Simulation summary

compound & system & functional & remark & energy of the 0/-1 transition level relative to the valence-band edge of Si$_{0.75}$Ge$_{0.25}$ [eV] & E$_{CBM}$(Si$_{0.75}$Ge$_{0.25}$) − ε(0/-1) [eV] & E$_t$ − E$_v$ (0/-1), a-SiO$_2$ [eV] & trap depth below the conduction band of amorphous SiO$_2$, 0/-1 transition [eV] \\
\hline
As on Si's site near the interface of SiO2 on Si0.75Ge0.25(001) strained to Si & d = 1.2 Å from interface 1 into a-SiO$_2$, local coordination 4 × O & DFT-HSE06 & one site in one model; includes a wider rearrangement of the stack; the defect moves or rebonds away from this site; this method missed its lab check & 0.34 & 0.58 & 4.16 & 3.32 \\